Simulation summary

With DFT (LDA), we obtain for zinc blende ZnO with Li on 8.33% of the cation sites and compensating vacancies on 4.17% of the O sites (stress-free, one quasi-random Zn44Li4O46 cell) (remark: not checked against measurements) a unit-cell parameter a of 4.496 Å. With DFT (LDA), we obtain for rutile TiO2 codoped with 1 Sc_Ti and 1 P_Ti per 16 f.u. (lowest arrangement found, stress-free, space group Fmmm, the ideal rutile cell's axes a ≤ b) (remark: not checked against measurements) a cell parameter a of 4.530 Å, a lattice constant b of 4.530 Å, a c lattice parameter of 2.919 Å, a cell volume divided by the number of formula units of 29.95 Å3 and a largest deviation of α, β or γ from 90° of 0.1 degrees. Calculations on a (110) superlattice of rock-salt MgO and ZnO (3 and 1 cation planes in turn, stress-free, space group Pmmm, pseudocubic axes a ≤ b) with DFT (LDA) (remark: not checked against measurements) yield a cell parameter a of 4.177 Å, a lattice constant b of 4.177 Å, a c lattice parameter of 4.174 Å, a cell volume divided by the number of formula units of 18.21 Å3 and a largest deviation of α, β or γ from 90° of 0.1 degrees. Calculations on Be/Ge co-substituted GaN in the layered hexagonal phase, kept flat, with cation-site fractions of 12.5% and 12.5%, respectively (zero external stress, random alloy modelled by one Ga36Be6Ge6N48 SQS) with DFT (r2SCAN) (remark: not checked against measurements) yield a unit-cell parameter a of 3.227 Å and a c-axis lattice constant of 4.818 Å. Calculations on perovskite SrHfO3 with 2 Gd substituting for Sr and 1 Sr vacancy per 8 formula units (lowest-energy ordering sampled, stress-free Pm structure, pseudocubic axes labeled so that a ≤ b ≤ c) with DFT-PBEsol (remark: not checked against measurements) yield a cell parameter a of 4.017 Å, a lattice constant b of 4.041 Å, a c lattice parameter of 4.051 Å, a cell volume divided by the number of formula units of 65.75 Å3, an average bond angle at the anions bridging octahedra of 152.7 degrees and a largest deviation of α, β or γ from 90° of 1.0 degrees. Calculations on halite-type ZnO with manganese replacing 33.3% of the host cations (zero external stress, random alloy modelled by one Zn32Mn16O48 SQS) with DFT (r2SCAN) (remark: not checked against measurements) yield a unit-cell parameter a of 4.326 Å. Calculations on Zn/Si co-substituted AlN in the layered hexagonal phase, kept flat, with cation-site fractions of 16.7% and 16.7%, respectively (epitaxially strained to the (0001) plane of the wurtzite phase at 0% biaxial strain, single Al32Zn8Si8N48 SQS) with r2SCAN+rVV10 (remark: not checked against measurements) yield a unit-cell parameter a of 3.098 Å and a c-axis lattice constant of 4.601 Å. With DFT (r2SCAN), we obtain for layered hexagonal (held flat) GaN with Be on 8.33% of the cation sites and Zr on 8.33% of the cation sites (stress-free, one quasi-random Ga40Be4Zr4N48 cell) (remark: not checked against measurements) a unit-cell parameter a of 3.297 Å and a c-axis lattice constant of 4.811 Å. With DFT (r2SCAN), we obtain for sphalerite-type GaN with Li and Ti occupying 2.08% and 4.17% of the cation sublattice, respectively (zero external stress, random alloy modelled by one Ga45Ti2LiN48 SQS) (remark: not checked against measurements) a unit-cell parameter a of 4.505 Å. With DFT (r2SCAN), we obtain for layered hexagonal (held flat) Zn0.67Mg0.33O with Se on 8.33% of the anion sites (stress-free, one quasi-random Zn32Mg16O44Se4 cell) (remark: not checked against measurements) a unit-cell parameter a of 3.519 Å and a c-axis lattice constant of 4.513 Å. Calculations on NbAl3 intermetallic (I4/mmm) (D0₂₂, relaxed at constant pressure 8 GPa) with RPBE yield an a-axis lattice constant of 3.802 Å and a c lattice constant of 8.501 Å. With DFT (LDA), we obtain for Pca2₁ Hf0.5Zr0.5O2 with 6.25% Sr on cation sites, compensated by vacancies on 3.12% of O sites ((001) film, εxx = εyy = +2%, single SQS cell (Hf15Zr15Sr2O62)) (remark: not checked against measurements) a unit-cell parameter a of 5.324 Å, a b of 5.102 Å and a c-axis lattice constant of 4.996 Å. With r2SCAN+rVV10, we obtain for Zr-site co-substituted SrZrO3 perovskite (1 Al + 1 Ta, 8-f.u. cell) (minimum-energy configuration among those sampled, fully optimized, P-1 symmetry, a ≤ b ≤ c in pseudocubic notation) (remark: not checked against measurements) a cell parameter a of 4.046 Å, a lattice constant b of 4.047 Å, a c lattice parameter of 4.055 Å, a cell volume divided by the number of formula units of 66.39 Å3, an average bond angle at the anions bridging octahedra of 160.9 degrees and a largest deviation of α, β or γ from 90° of 0.1 degrees. Calculations on (In, F) co-substituted perovskite BaTiO3 (1 In on Ti sites and 1 F on O sites per 8 formula units) (most stable configuration found, fully relaxed, P1 symmetry, pseudocubic a ≤ b ≤ c) with r2SCAN+rVV10 (remark: not checked against measurements) yield a cell parameter a of 4.020 Å, a lattice constant b of 4.041 Å, a c lattice parameter of 4.055 Å, a cell volume divided by the number of formula units of 65.88 Å3, an average bond angle at the anions bridging octahedra of 172.6 degrees and a largest deviation of α, β or γ from 90° of 0.2 degrees. With DFT-PBEsol, we obtain for Mg/Hf co-substituted AlN in the layered hexagonal phase, kept flat, with cation-site fractions of 8.33% and 8.33%, respectively (epitaxially strained to the (0001) plane of the wurtzite phase at -1% biaxial strain, single Al40Mg4Hf4N48 SQS) (remark: not checked against measurements) a unit-cell parameter a of 3.148 Å and a c-axis lattice constant of 4.518 Å. With DFT (LDA), we obtain for rutile TiO2 codoped with 1 Be_Ti and 1 W_Ti per 16 f.u. (stress-free P1 cell, most stable atomic arrangement found, axes from the ideal rutile unit cell (a ≤ b)) (remark: not checked against measurements; the rutile cell is partly reconstructed; the rutile cell can't hold a distortion that may lower it) a cell parameter a of 4.548 Å, a lattice constant b of 4.603 Å, a c lattice parameter of 2.914 Å, a cell volume divided by the number of formula units of 30.49 Å3 and a largest deviation of α, β or γ from 90° of 0.2 degrees.